DFT results

1. CaSeO4·2H2O (space group C2/c): r²SCAN+rVV10 avg. Bader charge (Ca) 1.68 e, avg. Bader charge (H) 0.63 e, avg. Bader charge (Se) 2.98 e, avg. Bader charge (O) -1.20 e
2. triclinic SbO<sub>2</sub>H<sub>5</sub>F<sub>6</sub> (space group P-1): r²SCAN+rVV10 avg. Bader charge (Sb) 3.41 e, avg. Bader charge (O) -1.22 e, avg. Bader charge (H) 0.67 e, avg. Bader charge (F) -0.72 e
3. HoPt2Si2 (space group P4/nmm): r²SCAN avg. Bader charge (Ho) 1.74 e, avg. Bader charge (Pt) -1.89 e, avg. Bader charge (Si) 1.02 e
4. tetragonal Ga<sub>2</sub>Rh<sub>2</sub>Sr (space group P4/nmm): r²SCAN avg. Bader charge (Sr) 1.40 e, avg. Bader charge (Rh) -0.95 e, avg. Bader charge (Ga) 0.25 e
5. tetragonal Bi<sub>2</sub>YO<sub>4</sub>F (space group P4/mmm): r²SCAN avg. Bader charge (Y) 2.28 e, avg. Bader charge (Bi) 1.92 e, avg. Bader charge (O) -1.32 e, avg. Bader charge (F) -0.85 e
6. monoclinic AuC<sub>3</sub>NH<sub>5</sub>Cl (space group P2<sub>1</sub>/m): r²SCAN+rVV10 avg. Bader charge (N) -1.50 e, avg. Bader charge (H) 0.06 e, avg. Bader charge (Au) 0.36 e, avg. Bader charge (C) 0.46 e, avg. Bader charge (Cl) -0.55 e
7. tetragonal Al<sub>4</sub>Ir<sub>5</sub>Ti (space group P4/mmm): r²SCAN avg. Bader charge (Ti) 1.57 e, avg. Bader charge (Ir) -2.14 e, avg. Bader charge (Al) 2.28 e
8. tetragonal AuPdYSi<sub>2</sub> (space group I-4m2): r²SCAN avg. Bader charge (Y) 1.77 e, avg. Bader charge (Pd) -0.71 e, avg. Bader charge (Au) -1.08 e, avg. Bader charge (Si) 0.01 e
9. orthorhombic Ag<sub>3</sub>Pt<sub>2</sub>Pd<sub>3</sub> (space group Immm): r²SCAN avg. Bader charge (Pd) -0.05 e, avg. Bader charge (Pt) -0.20 e, avg. Bader charge (Ag) 0.18 e
10. orthorhombic In<sub>6</sub>Y<sub>5</sub> (space group Immm): r²SCAN avg. Bader charge (Y) 1.42 e, avg. Bader charge (In) -1.18 e
11. ZrPdCuAl (space group P63mc): r²SCAN avg. Bader charge (Zr) 1.68 e, avg. Bader charge (Pd) -2.03 e, avg. Bader charge (Cu) -1.06 e, avg. Bader charge (Al) 1.41 e
12. tetragonal Pd<sub>2</sub>SrSi<sub>2</sub> (space group I4/mmm): r²SCAN avg. Bader charge (Sr) 1.39 e, avg. Bader charge (Pd) -0.75 e, avg. Bader charge (Si) 0.06 e
13. triclinic C<sub>12</sub>H<sub>11</sub>N<sub>3</sub>O<sub>3</sub> (space group P-1): r²SCAN+rVV10 avg. Bader charge (C) 0.29 e, avg. Bader charge (H) 0.09 e, avg. Bader charge (O) -0.74 e, avg. Bader charge (N) -0.76 e
14. MgRh2Ga3 (space group Cmmm): r²SCAN avg. Bader charge (Mg) 1.51 e, avg. Bader charge (Rh) -1.31 e, avg. Bader charge (Ga) 0.37 e
15. monoclinic Ga<sub>3</sub>In<sub>6</sub>Ag (space group P2<sub>1</sub>/c): r²SCAN avg. Bader charge (Ag) -0.46 e, avg. Bader charge (In) 0.17 e, avg. Bader charge (Ga) -0.19 e
16. trigonal CrPbKCl<sub>6</sub> (space group P312): r²SCAN+U+rVV10 avg. Bader charge (K) 0.88 e, avg. Bader charge (Pb) 1.34 e, avg. Bader charge (Cr) 1.68 e, avg. Bader charge (Cl) -0.65 e
17. monoclinic RhNi<sub>2</sub>Co<sub>2</sub> (space group C2/m): r²SCAN avg. Bader charge (Co) 0.23 e, avg. Bader charge (Ni) -0.02 e, avg. Bader charge (Rh) -0.44 e
18. monoclinic RhY<sub>3</sub>Si<sub>3</sub> (space group C2/m): r²SCAN avg. Bader charge (Y) 1.57 e, avg. Bader charge (Rh) -1.26 e, avg. Bader charge (Si) -1.15 e
19. cubic ScBiSr<sub>2</sub>O<sub>6</sub> (space group Fm-3m): r²SCAN avg. Bader charge (Sr) 1.65 e, avg. Bader charge (Bi) 2.67 e, avg. Bader charge (Sc) 2.10 e, avg. Bader charge (O) -1.35 e
20. Zr5Pd (space group P4/mmm): r²SCAN avg. Bader charge (Zr) 0.35 e, avg. Bader charge (Pd) -1.53 e
21. monoclinic Ga<sub>2</sub>CuSe<sub>3</sub>Cl (space group Cm): r²SCAN+rVV10 avg. Bader charge (Cu) 0.47 e, avg. Bader charge (Ga) 1.13 e, avg. Bader charge (Se) -0.71 e, avg. Bader charge (Cl) -0.60 e
22. C9H10BrIO (space group P-1): r²SCAN+rVV10 avg. Bader charge (C) 0.01 e, avg. Bader charge (H) 0.04 e, avg. Bader charge (O) -1.07 e, avg. Bader charge (I) 1.04 e, avg. Bader charge (Br) -0.50 e
23. triclinic C<sub>13</sub>H<sub>16</sub>N<sub>4</sub>O<sub>2</sub> (space group P-1): r²SCAN+rVV10 avg. Bader charge (C) 0.36 e, avg. Bader charge (H) 0.19 e, avg. Bader charge (O) -1.25 e, avg. Bader charge (N) -1.32 e
24. hexagonal Ti<sub>4</sub>C<sub>2</sub>BiSb (space group P-6m2): r²SCAN avg. Bader charge (Ti) 1.50 e, avg. Bader charge (C) -2.13 e, avg. Bader charge (Bi) -0.79 e, avg. Bader charge (Sb) -0.93 e